First-principles data

Calculations on MgLaZn2In in F222, No. 22 with GGA-PBEsol yield a density of states N(E) averaged over approximately EF ± 0.4 eV of 0.563 states/eV per atom.
Calculations on Ti8N4O in P-4m2, No. 115 with LDA yield a density of states N(E) averaged over approximately EF ± 0.4 eV of 0.615 states/eV per atom.
With GGA-PBEsol, we obtain for Mg4La2PdPt in Amm2 a density of states N(E) averaged over approximately EF ± 0.4 eV of 0.580 states/eV per atom, a polycrystalline shear modulus in the Voigt-Reuss-Hill approximation of 28.84 GPa, a VRH Young's modulus of 74.93 GPa, a highest Gamma-point phonon wavenumber of the calculated cell of 251.1 cm^-1, a Mg2LaPd–Mg2LaPt mixing energy (Cmcm endmembers as reference) of 0.447 meV/atom and a ν_VRH of 0.299.
Calculations on a Pt substitutional on Ir (Pt_{Ir}) in Cu3Au-type VIr3 (1 out of 24) with HSE06 yield a density of states N(E) averaged over approximately EF ± 0.4 eV of 0.366 states/eV per atom.
With HISS, we obtain for a neutral S vacancy defect (Vac_{S}) (site 2 of 2) in La4GeAsS2 in P2/m, No. 10 (32-atom simulation cell) a density of states N(E) averaged over approximately EF ± 0.4 eV of 0.289 states/eV per atom.
Calculations on Zn substituting for Co in Co3NiAs3S5 in R3 (1 in 6) with LDA yield a density of states N(E) averaged over approximately EF ± 0.4 eV of 0.448 states/eV per atom.
With GGA-PBEsol, we obtain for Ta3Ir2PdGaAl2 in Amm2, No. 38 a density of states N(E) averaged over approximately EF ± 0.4 eV of 0.500 states/eV per atom.
With AM05, we obtain for MgScPdNi in F-43m, No. 216 a density of states N(E) averaged over approximately EF ± 0.4 eV of 0.619 states/eV per atom.